First-principles data

Compound & Space group & Theory & Average Bader charge of Ga [e] & Average Bader charge of Al [e] & Average Bader charge of V [e] & Average Bader charge of O [e] \\
\hline
Al₂GaO₆V & R3 & r2SCAN+U & 2.00 & 2.59 & 1.95 & -1.52 \\